DFT results

| crystal | space group | case | functional | remark | result |
|---|---|---|---|---|---|
| CH3COCHCOCH3 adsorbate layer on the rhodium (111) surface | - | 1.57 nm² cell, acac: acetylacetonate | rev-vdW-DF2 | not checked against measurements; lies above a mixture of thinner and denser layers in rev-vdW-DF2 | mean formation energy per adsorbate (3.8 per nm², against CH4(g), H2O(g) and H2(g)) 4.83 eV |
| GaEt3 adsorbed on Si(100)-(2×1), with one Cl on each dimer atom | - | coverage 0.85 per nm², intact | r2SCAN+rVV10 | at best metastable, as a reacted form is lower in r2SCAN+rVV10 | net Bader charge on the adsorbate 0.00 e; vacuum level shift on adsorption 0.09 eV |
| ordered Hf0.5Zr0.5O2 | Pc, monoclinic | Fe interstitial (Fe_i), an ordered alloy, in the lowest form on its migration path | r2SCAN meta-GGA | a rival form or path lies close; the supercell may bias an open shell's anisotropy; not checked against measurements | lowest principal value of the elastic dipole (positive if it expands the crystal) (charge +3, Fermi level at the valence band top) 12.4 eV; middle principal value of the elastic dipole (positive if it expands the crystal) (charge +3, Fermi level at the valence band top) 15.3 eV; highest principal value of the elastic dipole (positive if it expands the crystal) (charge +3, Fermi level at the valence band top) 34.7 eV |
| amorphous In-Ga-Zn oxide (In:Ga:Zn = 2:1:2) | - | O atom (bonded to 2 In and 1 Zn; 3.93 Å from the defect) at interstitial H (charge -1; as a hydroxyl; nearest metals Zn at 2.4 Å, In at 2.5 Å, Zn at 2.7 Å, Zn at 2.7 Å and In at 2.9 Å) | HSE06 on r2SCAN geometries | such values missed their lab check; a learned potential made the glass; metals trap two of the electrons, and in HSE06 such forms are almost never as stable as charge +1; includes a lasting rearrangement of the glass | quadrupole coupling C_Q of ¹⁷O 6.58 MHz |
| NH3 on Al/Ni-terminated NiAl(110) | - | - | detailed balance with unit sticking on RPBE//rev-vdW-DF2 | the same calculation in rev-vdW-DF2 missed its lab check on binding energies | log10 of the desorption rate constant in s⁻¹ (200 °C) 10.9; log10 of the desorption rate constant in s⁻¹ (300 °C) 11.6; log10 of the desorption rate constant in s⁻¹ (400 °C) 12.0 |
| SF6 adsorbed on OH-terminated amorphous Al2O3 (7.2 OH nm⁻²) | - | coverage 0.90 per nm², intact | rev-vdW-DF2//r2SCAN+rVV10 | not checked against measurements; one small patch, and a learned potential made the glass; the surface is metastable, as it has a lower form; a bond of the surface opens | adsorption energy (negative if bound) -0.28 eV |
| slab model of the orthorhombic Pbcn ZrO2 (001) surface (free-standing, 4 cation layers) | - | indexed on a 5.0 × 5.6 × 5.2 Å cell, bare | HSE06 on r2SCAN+rVV10 geometries | not checked against measurements; the Pbcn crystal isn't quite a minimum; the film left that phase as it relaxed, and what it became depends on the search; the k-mesh can miss a band edge | ionisation energy (mean of both faces) 7.92 eV; electron affinity (mean of both faces) 2.34 eV; calculated band gap (counting any surface states) 5.57 eV |
| low-density amorphous InGaZnO4 (5.24 g/cm³) | - | Ga atom (bonded to 4 O; 3.03 Å from the defect) at interstitial H (charge +1; as a hydroxyl; nearest metals In at 2.6 Å, In at 2.7 Å, Ga at 3.0 Å, Ga at 3.1 Å and Zn at 3.1 Å) | HSE06 on r2SCAN geometries | such values missed their lab check; a learned potential made the glass | quadrupole coupling C_Q of ⁷¹Ga -16.1 MHz |
| hydroxylated (101) surface of α-cristobalite SiO2, 4.9 OH nm⁻², all single silanols | - | reaction O-SiMe3* + SiH2(NEt2)2 → O-SiH2(NEt2)* + SiMe3(NEt2) (inhibitor's displacement; following O-H* + SiMe3(NMe2) → O-SiMe3* + HNMe2; the grafted Si is bonded to one O of the surface), 1.63 nm² cell | RPBE//r2SCAN+rVV10 | not checked against measurements | adsorption energy before reaction (negative if bound) 0.49 eV; reaction energy (from the separated reactants to the separated products) 0.19 eV; reaction energy (from the separated reactants to the adsorbed products, before desorption) 0.54 eV; desorption energy of the gaseous product -0.34 eV |
| bare Cu(111) | - | reaction RuO4 → RuO3* + O* (dissociative adsorption), 0.88 nm² cell | r2SCAN+rVV10 | a structure isn't fully relaxed; the saddle covers only a later part of the step | Ru-O distance at the transition state (a bond that the reaction breaks) 2.49 Å; lower bound on the transition state's imaginary frequency 101 cm-1 |
| monoclinic HfO2 | P21/c | interstitial Co, charge +2, spin 1/2, about Ci symmetry, nucleus: Hf with 7 O at 2.02 to 2.27 Å, 3.29 Å from the atom with the most spin, mean of 2 alike | DD-PBE0 on HSE06 geometries | hardly checked against measurements for such a metal; the isotropic part lacks core polarization | isotropic ¹⁷⁷Hf hyperfine coupling a 2.18 MHz; axial ¹⁷⁷Hf hyperfine coupling b (A∥ = a + 2b) 0.17 MHz |
| bare Ru(0001) | - | band of the antisymmetric Ru-O stretch of O bonded to three Ru (2 modes per cell) at the reacting site after the step MoO2Cl2 → MoOCl2* + O*, 1.0 nm² cell | rev-vdW-DF2 | such values missed their lab check in r2SCAN+rVV10; the product may have lower forms | harmonic wavenumber (intensity-weighted mean) 418 cm-1 |
| gas-phase ion-pair formation e⁻ + SiF4(NHMe2) → SiF3(NHMe2)⁺ + F⁻ + e⁻ | - | - | r2SCAN-D4//ωB97X-D3(BJ) | not checked against measurements | thermochemical threshold energy at 0 K 8.54 eV |
| HfSiO4 | I4_1/amd, tetragonal | B replacing Si (BSi), charge -1, D2d symmetry, local vibrational mode: the highest of 3, in a phonon gap | RPBE at r2SCAN's lattice | its lab check passed, but had no case like this | harmonic wavenumber 826 cm-1 |
| gaseous OsBr2⁻ | - | quartet, anion of: osmium dibromide | ωB97X-D3(BJ) | - | Os-Br distance (center to ligand) 2.414 Å; Br-Os-Br angle 180 degrees |
| OH⁻ attack on a ScF2(H2O)-OSc(OH)2(H2O) cluster representing Sc2O3 with Sc–O bond rupture in aqueous medium | - | 3 further explicit waters, etchant at 1 mol/L, hydrolysis | r2SCAN-D4/SMD//B3LYP-D4 | this method missed its lab check; the metal has fewer neighbors than in many solids, so may react far more easily than its film; the metal may hold too few waters; ωB97M-V's barriers on metals are below measured ones; forms with a further bridge, which can be much lower, were left out | Gibbs energy barrier at 25 °C (largest rise from the reactants or any minimum reached first) 45.8 kJ/mol; log10 of the Eyring rate per bond in s⁻¹ (25 °C, 1 mol/L of etchant) 4.8 |
| isolated neutral Br–Cs atom pair | - | lowest electronic state found, relative to the separate atoms | scalar-relativistic LDA | not checked against measurements | interaction energy (0.7 Å apart) 945.0 eV; interaction energy (0.8 Å apart) 574.5 eV; interaction energy (0.9 Å apart) 363.8 eV; interaction energy (1 Å apart) 240.9 eV; interaction energy (1.1 Å apart) 164.4 eV; interaction energy (1.2 Å apart) 114.0 eV |
| β-phase Si3N4(0001) with 6.0 nm⁻² NH2 and 6.0 nm⁻² NH, with 0.7 nm⁻² NH2 exchanged for F | - | reaction NH2(surface) + HF(g) → F(surface) + NH3(g), 1.50 nm² cell | rev-vdW-DF2//r2SCAN+rVV10 | not checked against measurements | mean reaction energy (from zero up to this coverage) -0.94 eV |
| clean Si(001)-2×1, strained by +3.0% in its plane | - | reaction C (adatom) + Si (top layer) → C (top layer) + Si (adatom) (incorporation of an adatom), 2.51 nm² cell | r2SCAN+rVV10 | not checked against measurements | incorporation energy (negative if favourable) -0.58 eV |
| gas-phase reaction ZnEt → Zn + Et | - | - | ωB97M-V//PBE0-D3(BJ) | - | bond dissociation enthalpy at 298 K 45.2 kJ/mol; Gibbs energy of reaction at 298 K and 1 bar 10 kJ/mol; Gibbs energy of reaction at 500 K and 1 bar -13 kJ/mol; Gibbs energy of reaction at 700 K and 1 bar -37 kJ/mol |
| zinc blende ZnS | - | vacancy-assisted diffusion of substitutional Cl on S sites, path: the lowest for long-range travel, charge +1 | r2SCAN meta-GGA | a rival form or path lies close; it may have changed its form; not checked against measurements | migration barrier at -2% biaxial strain in the (001) plane in the most favourable orientation 2.884 eV |
| dissociative ionization of gaseous RhOI into RhO + I⁺ + 2 e⁻ by electron impact | - | - | CCSD(T)//ωB97X-D3(BJ) | not checked against measurements; some of this molecule's thresholds have a large triples correction; includes a large, rough spin-orbit shift | thermochemical threshold energy at 0 K 12.58 eV |
| clean Al(110) surface after uptake of 26.7 H atoms/nm² | - | removal of one surface atom as Al(g), 0.90 nm² cell | RPBE//r2SCAN+rVV10 | not checked against measurements; a rebuilt layer, which a real surface needn't reach; an upper bound | removal energy (at the easiest site found, with any ligands taken from the surface) 3.12 eV |
| gaseous CF3CH=CF2⁻ | - | doublet, anion of: 1,1,3,3,3-pentafluoropropene | ωB97X-D3(BJ) | - | shortest C-F bond length 1.373 Å; longest C-F bond length 1.406 Å; shortest C-C bond length 1.425 Å; longest C-C bond length 1.448 Å; C-H bond length 1.084 Å |